DFT results

methylated amorphous SiO₂ with 2.8 × 10¹⁴ Si-CH₃/cm² and 1.4 × 10¹⁴ OH/cm² (SiOCH model), reaction BuCHCH2 → C6H12(CH3)* (in which the surface's Si-C bond parts, with what it took from the surface in brackets; BuCHCH2 = 1-hexene), 1.45 nm² periodic slab, gas held at 10 Pa
functional: transition-state theory on rev-vdW-DF2//r²SCAN+rVV10
remark: this method missed its lab check on sticking probabilities; one patch of a glass that a learned potential made; the slab may have a lower form; with estimated vibrations
base-10 logarithm of the unimolecular rate constant from the adsorbed state in s⁻¹ at 250 °C: -21.2

amorphous InGaZnO4, O atom (bonded to 1 In, 1 Ga and 1 Zn at 1.84 to 2.09 Å), defect-free, quenched sample 2
functional: r²SCAN
remark: such values missed their lab check; a learned potential made the glass
¹⁷O quadrupole coupling C_Q (eQV_zz/h): 3.93 MHz
quadrupolar asymmetry: 0.14